First-principles data

When Ni3Ir4 in I4/mmm is calculated with MACE-MPA-0 (machine-learned potential), the G_Hill is 146.5 GPa, the polycrystalline Young's modulus (Hill) is 379.7 GPa, the elastic stiffness c11 is 536.0 GPa, the elastic stiffness c12 is 178.8 GPa, the elastic stiffness c13 is 237.2 GPa and the elastic stiffness c33 is 417.1 GPa.
We ran SevenNet-l3i5 (machine-learned potential) on YSc4GaN6 (yttrium scandium gallium nitride) in P2/m and found that its G_Hill is 113.6 GPa, its polycrystalline Young's modulus (Hill) is 283.9 GPa, its ν_VRH is 0.249, its polycrystalline longitudinal sound velocity is 8.300 km/s, its v_t (polycrystal) is 4.797 km/s and its Debye temperature (elastic) is 695.6 K.
When Ca2TaCo4Si3 (calcium tantalum cobalt silicide) in P-4m2 (lattice fixed to that of Ca2TaIr4Si3) is calculated with SevenNet-0 (machine-learned potential), the G_Hill is 27.87 GPa, the polycrystalline Young's modulus (Hill) is 71.98 GPa, the elastic stiffness c11 is 107.5 GPa, the elastic stiffness c12 is 41.61 GPa, the elastic stiffness c13 is 42.37 GPa and the elastic stiffness c33 is 65.44 GPa.
When Ca6SO2Br6 in P-31m is calculated with SevenNet-l3i5+D3(BJ) (machine-learned potential), the G_Hill is 10.07 GPa, the polycrystalline Young's modulus (Hill) is 25.98 GPa, the elastic stiffness c11 is 61.25 GPa, the elastic stiffness c12 is 27.91 GPa, the elastic stiffness c13 is 6.67 GPa and the elastic stiffness c33 is 19.39 GPa.
When Sr4AuHg3 in Pmm2 is calculated with SevenNet-0 (machine-learned potential), the G_Hill is 9.88 GPa, the polycrystalline Young's modulus (Hill) is 26.60 GPa, the ν_VRH is 0.346, the polycrystalline longitudinal sound velocity is 2.434 km/s, the v_t (polycrystal) is 1.182 km/s and the Debye temperature (elastic) is 122.4 K.
When TaLaSbO6 in P312 is calculated with CHGNet 0.3.0 (machine-learned potential), the G_Hill is 26.58 GPa, the polycrystalline Young's modulus (Hill) is 74.17 GPa, the elastic stiffness c11 is 201.4 GPa, the elastic stiffness c12 is 137.8 GPa, the elastic stiffness c13 is 90.96 GPa and the elastic stiffness c33 is 111.5 GPa.
We ran PET-MAD-S 1.6+D3(BJ) (machine-learned potential) on K2ScTlBr6 (potassium scandium thallium bromide) in R3 and found that its G_Hill is 5.02 GPa, its polycrystalline Young's modulus (Hill) is 13.55 GPa, its elastic stiffness c11 is 31.94 GPa, its elastic stiffness c12 is 20.22 GPa, its elastic stiffness c13 is 14.17 GPa and its elastic stiffness c33 is 11.66 GPa.
We ran PET-OMat-S (machine-learned potential) on Ca2CoO3 (calcium cobalt oxide) in Immm and found that its G_Hill is 64.98 GPa, its polycrystalline Young's modulus (Hill) is 164.1 GPa, its ν_VRH is 0.263, its polycrystalline longitudinal sound velocity is 6.989 km/s, its v_t (polycrystal) is 3.965 km/s and its Debye temperature (elastic) is 565.1 K.
When CaB2O3F2 in P31m is calculated with r2SCAN (remark: doubtful: two programs disagree under PBEsol), the G_Hill is 55.82 GPa, the polycrystalline Young's modulus (Hill) is 139.1 GPa and the ν_VRH is 0.246.
We ran SevenNet-0 (machine-learned potential) on InAlO3 in Pm-3m and found that its G_Hill is 68.75 GPa, its polycrystalline Young's modulus (Hill) is 183.9 GPa, its elastic stiffness c11 is 268.3 GPa, its elastic stiffness c12 is 148.1 GPa, its elastic stiffness c44 is 75.21 GPa and its ν_VRH is 0.337.
When NiGa2P3 (nickel gallium phosphide) in Cm is calculated with PET-OMat-S (machine-learned potential), the G_Hill is 20.57 GPa, the polycrystalline Young's modulus (Hill) is 56.84 GPa, the ν_VRH is 0.382, the polycrystalline longitudinal sound velocity is 5.048 km/s, the v_t (polycrystal) is 2.210 km/s and the Debye temperature (elastic) is 277.8 K.
When PbHgSe2 (lead mercury selenide) in P3m1 is calculated with PET-OMAD-S (machine-learned potential), the G_Hill is 12.64 GPa, the polycrystalline Young's modulus (Hill) is 34.59 GPa, the elastic stiffness c11 is 66.21 GPa, the elastic stiffness c12 is 31.94 GPa, the elastic stiffness c13 is 31.79 GPa and the elastic stiffness c33 is 68.80 GPa.
When SrSiF in R-3m is calculated with LDA, the G_Hill is 44.11 GPa, the polycrystalline Young's modulus (Hill) is 110.4 GPa, the ν_VRH is 0.251, the polycrystalline longitudinal sound velocity is 5.820 km/s and the v_t (polycrystal) is 3.355 km/s.
We ran MACE-MPA-0 (machine-learned potential) on Pb2Sc2O5 (lead scandium oxide) in C2/m and found that its G_Hill is 31.05 GPa, its polycrystalline Young's modulus (Hill) is 81.01 GPa, its ν_VRH is 0.305, its polycrystalline longitudinal sound velocity is 4.062 km/s, its v_t (polycrystal) is 2.153 km/s and its Debye temperature (elastic) is 283.8 K.
When intermetallic CoCu6Al7 in P2/m is calculated with r2SCAN (remark: doubtful), the G_Hill is 56.12 GPa, the polycrystalline Young's modulus (Hill) is 149.0 GPa, the ν_VRH is 0.327, the polycrystalline longitudinal sound velocity is 6.085 km/s, the v_t (polycrystal) is 3.082 km/s and the Debye temperature (elastic) is 441.7 K.
We ran SevenNet-l3i5 (machine-learned potential) on ordered Cs0.75Na0.25O2 in C2/m and found that its G_Hill is 7.54 GPa, its polycrystalline Young's modulus (Hill) is 20.06 GPa, its ν_VRH is 0.329, its polycrystalline longitudinal sound velocity is 2.896 km/s, its v_t (polycrystal) is 1.461 km/s and its Debye temperature (elastic) is 175.3 K.